First-principles data

When K2TiOS2 (space group P21/c) is calculated with r²SCAN+rVV10, the B0 is 27 GPa.